DFT results

We ran DD-PBE0 on H_i defect in amorphous In-Ga oxide, cation ratio In:Ga = 1:1 (per-site values, averaged) (remark: a learned potential made the glass; not checked against measurements; some of its traps are shallow in r2SCAN, and may ionise in a larger cell) and found that its energy of a hydroxyl group with two neighbouring trapped electrons, referenced to the hydride (net charge -1) is -0.39 eV.
We ran HSE06 (relaxed in HSE06) on H_i defect in amorphous In-Zn oxide, cation ratio In:Zn = 1:5 (per-site values, averaged) (remark: a learned potential made the glass; not checked against measurements; some of its traps are shallow in r2SCAN, and may ionise in a larger cell) and found that its energy of a hydroxyl group with two neighbouring trapped electrons, referenced to the hydride (net charge -1) is -0.20 eV.
We ran HISS on H_i in a-In-Ga-Zn-O (In:Ga:Zn = 1:3:6) (per-site values, averaged) (remark: a learned potential made the glass; not checked against measurements; some of its traps are shallow in r2SCAN, and may ionise in a larger cell) and found that its energy of a hydroxyl group with two neighbouring trapped electrons, referenced to the hydride (net charge -1) is -0.13 eV.
When interstitial H in amorphous InGaZnO4 (cooled at 270 K/ps) (mean over sites) is calculated with HSE06 (remark: a learned potential made the glass; not checked against measurements; some of its traps are shallow in r2SCAN, and may ionise in a larger cell), the energy of a hydroxyl group with two neighbouring trapped electrons, referenced to the hydride (net charge -1) is -0.49 eV.
When H_i in a-In-Ga-Zn-O (In:Ga:Zn = 1:1:4) (per-site values, averaged) is calculated with HSE06 (remark: a learned potential made the glass; not checked against measurements; some of its traps are shallow in r2SCAN, and may ionise in a larger cell), the energy of a hydroxyl group with two neighbouring trapped electrons, referenced to the hydride (net charge -1) is -0.45 eV.
We ran r2SCAN on H_i defect in amorphous Ga-Zn oxide, cation ratio Ga:Zn = 2:1 (per-site values, averaged) (remark: a learned potential made the glass; not checked against measurements; some of its traps are shallow in r2SCAN, and may ionise in a larger cell) and found that its energy of a hydroxyl group with two neighbouring trapped electrons, referenced to the hydride (net charge -1) is -0.14 eV.
When H_i defect in amorphous Ga-Zn oxide, cation ratio Ga:Zn = 1:1 (per-site values, averaged) is calculated with HSE06 (remark: a learned potential made the glass; not checked against measurements; some of its traps are shallow in r2SCAN, and may ionise in a larger cell), the energy of a hydroxyl group with two neighbouring trapped electrons, referenced to the hydride (net charge -1) is -0.16 eV.
We ran HSE06 on interstitial H in amorphous In-Ga-Zn oxide (In:Ga:Zn = 1:3:2) (mean over sites) (remark: a learned potential made the glass; not checked against measurements; some of its traps are shallow in r2SCAN, and may ionise in a larger cell) and found that its energy of a hydroxyl group with two neighbouring trapped electrons, referenced to the hydride (net charge -1) is -0.37 eV.